DFT results

Within HSE06, a silicon vacancy in orthorhombic MgSi2B12 (No. 62) (Wyckoff 4c, x = 0.08, y = 0.25, z = 0.87) is found to have a (-2/-3) triple acceptor level above the valence band of 2.03 eV and a (-2/-3) triple acceptor level below the conduction band of 0.61 eV.

Within PBE0, hafnium substituting for aluminum neighboring an aluminum vacancy in wurtzite aluminium nitride (No. 186) is found to have a (+2/+1) double donor level above the valence band of 0.48 eV, a (+1/0) donor level above the valence band of 1.44 eV, a (0/-1) acceptor level above the valence band of 2.39 eV and a (-1/-2) double acceptor level above the valence band of 2.81 eV.